Calculated properties

BaGaH5 (No. 4), conduction-band electrons; HSE06 + spin-orbit coupling; Seebeck coefficient at 900 K and a carrier concentration of 1e+18 cm⁻³: -647 uV/K; Seebeck coefficient at 900 K and a carrier concentration of 1e+19 cm⁻³: -449 uV/K; Seebeck coefficient at 900 K and a carrier concentration of 1e+20 cm⁻³: -255 uV/K; Seebeck coefficient at 900 K and a carrier concentration of 1e+21 cm⁻³: -94 uV/K
Cu2CdO4 (No. 141), p-type conduction; r2SCAN + spin-orbit coupling (remark: The undoped crystal's own electrons and holes change the coefficient by 10 μV/K or more up to 10¹⁹ per cm³ at 600 K and up to 10²⁰ at 900 K, and the second set's often at heavier doping and lower temperature too. Those values, of which some even have their sign reversed, hang on the gap, and on giving electrons and holes the same relaxation time. r2SCAN usually makes a gap too narrow. HSE06 gives these bands a gap of 2.40 eV); Seebeck coefficient at 900 K and a carrier concentration of 1e+18 cm⁻³: -262 uV/K; Seebeck coefficient at 900 K and a carrier concentration of 1e+19 cm⁻³: -74 uV/K; Seebeck coefficient at 900 K and a carrier concentration of 1e+20 cm⁻³: 450 uV/K; Seebeck coefficient at 900 K and a carrier concentration of 1e+21 cm⁻³: 299 uV/K
Na3POS3 (No. 36), conduction-band electrons; r2SCAN + spin-orbit coupling; Seebeck coefficient at 900 K and a carrier concentration of 1e+18 cm⁻³: -637 uV/K; Seebeck coefficient at 900 K and a carrier concentration of 1e+19 cm⁻³: -440 uV/K; Seebeck coefficient at 900 K and a carrier concentration of 1e+20 cm⁻³: -254 uV/K; Seebeck coefficient at 900 K and a carrier concentration of 1e+21 cm⁻³: -114 uV/K
BiSiF7 (No. 4), p-type conduction; HSE06 + spin-orbit coupling; Seebeck coefficient at 900 K and a carrier concentration of 1e+18 cm⁻³: 739 uV/K; Seebeck coefficient at 900 K and a carrier concentration of 1e+19 cm⁻³: 540 uV/K; Seebeck coefficient at 900 K and a carrier concentration of 1e+20 cm⁻³: 342 uV/K; Seebeck coefficient at 900 K and a carrier concentration of 1e+21 cm⁻³: 148 uV/K
La3ONSe2 (No. 12), p-type conduction; r2SCAN + spin-orbit coupling; Seebeck coefficient at 900 K and a carrier concentration of 1e+18 cm⁻³: 770 uV/K; Seebeck coefficient at 900 K and a carrier concentration of 1e+19 cm⁻³: 572 uV/K; Seebeck coefficient at 900 K and a carrier concentration of 1e+20 cm⁻³: 374 uV/K; Seebeck coefficient at 900 K and a carrier concentration of 1e+21 cm⁻³: 183 uV/K
chalcopyrite ZnSiP2 (I-42d), holes; HSE06 + spin-orbit coupling; Seebeck coefficient at 900 K and a carrier concentration of 1e+18 cm⁻³: 698 uV/K; Seebeck coefficient at 900 K and a carrier concentration of 1e+19 cm⁻³: 500 uV/K; Seebeck coefficient at 900 K and a carrier concentration of 1e+20 cm⁻³: 308 uV/K; Seebeck coefficient at 900 K and a carrier concentration of 1e+21 cm⁻³: 140 uV/K
SmSF (No. 129), conduction-band electrons; HSE; Seebeck coefficient at 900 K and a carrier concentration of 1e+18 cm⁻³: -524 uV/K; Seebeck coefficient at 900 K and a carrier concentration of 1e+19 cm⁻³: -327 uV/K; Seebeck coefficient at 900 K and a carrier concentration of 1e+20 cm⁻³: -147 uV/K
α-Sn (No. 227), conduction-band electrons; r2SCAN + spin-orbit coupling (remark: The undoped crystal's own electrons and holes change the coefficient by 10 μV/K or more up to 10¹⁹ per cm³ at 300 K, up to 10²⁰ at 600 K and up to 10²⁰ at 900 K, and the second set's often at heavier doping and lower temperature too. Those values hang on the overlap, and on giving electrons and holes the same relaxation time. r2SCAN can close a real gap. HSE06 gives these bands no gap); Seebeck coefficient at 900 K and a carrier concentration of 1e+18 cm⁻³: -93 uV/K; Seebeck coefficient at 900 K and a carrier concentration of 1e+19 cm⁻³: -99 uV/K; Seebeck coefficient at 900 K and a carrier concentration of 1e+20 cm⁻³: -122 uV/K; Seebeck coefficient at 900 K and a carrier concentration of 1e+21 cm⁻³: -60 uV/K
CaBiO3 (No. 146), conduction-band electrons; r2SCAN + spin-orbit coupling; Seebeck coefficient at 900 K and a carrier concentration of 1e+18 cm⁻³: -809 uV/K; Seebeck coefficient at 900 K and a carrier concentration of 1e+19 cm⁻³: -610 uV/K; Seebeck coefficient at 900 K and a carrier concentration of 1e+20 cm⁻³: -412 uV/K; Seebeck coefficient at 900 K and a carrier concentration of 1e+21 cm⁻³: -209 uV/K
ZnAl2Se3S (No. 1), p-type conduction; HSE06 + spin-orbit coupling; Seebeck coefficient at 900 K and a carrier concentration of 1e+18 cm⁻³: 784 uV/K; Seebeck coefficient at 900 K and a carrier concentration of 1e+19 cm⁻³: 586 uV/K; Seebeck coefficient at 900 K and a carrier concentration of 1e+20 cm⁻³: 389 uV/K; Seebeck coefficient at 900 K and a carrier concentration of 1e+21 cm⁻³: 196 uV/K
BeP2 (No. 15), p-type conduction; r2SCAN + spin-orbit coupling (remark: The undoped crystal's own electrons and holes change the coefficient by 10 μV/K or more up to 10¹⁸ per cm³ at 900 K, and the second set's often at heavier doping and lower temperature too. Those values hang on the gap, and on giving electrons and holes the same relaxation time. r2SCAN usually makes a gap too narrow. HSE06 gives these bands a gap of 1.53 eV); Seebeck coefficient at 900 K and a carrier concentration of 1e+18 cm⁻³: 592 uV/K; Seebeck coefficient at 900 K and a carrier concentration of 1e+19 cm⁻³: 459 uV/K; Seebeck coefficient at 900 K and a carrier concentration of 1e+20 cm⁻³: 269 uV/K; Seebeck coefficient at 900 K and a carrier concentration of 1e+21 cm⁻³: 112 uV/K
TeSeO (No. 11), conduction-band electrons; HSE06 + spin-orbit coupling; Seebeck coefficient at 900 K and a carrier concentration of 1e+18 cm⁻³: -616 uV/K; Seebeck coefficient at 900 K and a carrier concentration of 1e+19 cm⁻³: -420 uV/K; Seebeck coefficient at 900 K and a carrier concentration of 1e+20 cm⁻³: -235 uV/K; Seebeck coefficient at 900 K and a carrier concentration of 1e+21 cm⁻³: -111 uV/K
wadsleyite (Mg2SiO4) (No. 74), p-type conduction; HSE06 + spin-orbit coupling; Seebeck coefficient at 900 K and a carrier concentration of 1e+18 cm⁻³: 768 uV/K; Seebeck coefficient at 900 K and a carrier concentration of 1e+19 cm⁻³: 569 uV/K; Seebeck coefficient at 900 K and a carrier concentration of 1e+20 cm⁻³: 371 uV/K; Seebeck coefficient at 900 K and a carrier concentration of 1e+21 cm⁻³: 171 uV/K
SrAlB3O7 (No. 67), conduction-band electrons; r2SCAN + spin-orbit coupling; Seebeck coefficient at 900 K and a carrier concentration of 1e+18 cm⁻³: -623 uV/K; Seebeck coefficient at 900 K and a carrier concentration of 1e+19 cm⁻³: -426 uV/K; Seebeck coefficient at 900 K and a carrier concentration of 1e+20 cm⁻³: -237 uV/K; Seebeck coefficient at 900 K and a carrier concentration of 1e+21 cm⁻³: -93 uV/K
ruarsite (RuAsS) (No. 14), p-type conduction; HSE06 + spin-orbit coupling; Seebeck coefficient at 900 K and a carrier concentration of 1e+18 cm⁻³: 775 uV/K; Seebeck coefficient at 900 K and a carrier concentration of 1e+19 cm⁻³: 578 uV/K; Seebeck coefficient at 900 K and a carrier concentration of 1e+20 cm⁻³: 381 uV/K; Seebeck coefficient at 900 K and a carrier concentration of 1e+21 cm⁻³: 194 uV/K
LiLaGe2 (Pnma), holes; r2SCAN + spin-orbit coupling (remark: The undoped crystal's own electrons and holes change the coefficient by 10 μV/K or more up to 10²¹ per cm³ at 300 K, up to 10²¹ at 600 K and up to 10²¹ at 900 K, and the second set's often at heavier doping and lower temperature too. Those values, of which some even have their sign reversed, hang on the overlap, and on giving electrons and holes the same relaxation time. r2SCAN can close a real gap. HSE06 gives these bands no gap); Seebeck coefficient at 900 K and a carrier concentration of 1e+18 cm⁻³: -5 uV/K; Seebeck coefficient at 900 K and a carrier concentration of 1e+19 cm⁻³: -5 uV/K; Seebeck coefficient at 900 K and a carrier concentration of 1e+20 cm⁻³: -5 uV/K; Seebeck coefficient at 900 K and a carrier concentration of 1e+21 cm⁻³: -4 uV/K